Simulation summary

We ran RPBE ΔSCF on r²SCAN+rVV10 geometries on a C atom (in C6H5S; bonded to H and 2 C, and to Mo of the surface; C-C 1.43 to 1.44 Å, C-surface Mo 2.55 Å; one of 2 alike) of reacted PhSH (split into C6H5S (on Mo) and H (on Mo)) on adsorbate-free Mo (110) facet (θ = 0.89 nm⁻²) (remark: its lab check passed, but had no case like this; other products may be lower) and found that its core-level C 1s binding energy (from the Fermi level, calibrated to one measured line) is 284.65 eV.
When the gas-phase reaction CH3CH2SH + Si(OH)(OSiH3)3 → H2O + Si(OSiH3)3(SCH2CH3) (second reactant: a molecular model of a lone silanol; surface modeled: silica) is calculated with transition-state theory with Eckart tunneling on r²SCAN-D4//ωB97X-D3(BJ) (remark: not checked against measurements), the log10 of the rate constant in cm³ molecule⁻¹ s⁻¹ (100 °C, high-pressure limit) is -35.4, the log10 of the rate constant in cm³ molecule⁻¹ s⁻¹ (200 °C, high-pressure limit) is -31.5, the log10 of the rate constant in cm³ molecule⁻¹ s⁻¹ (300 °C, high-pressure limit) is -28.9 and the log10 of the rate constant in cm³ molecule⁻¹ s⁻¹ (400 °C, high-pressure limit) is -27.1.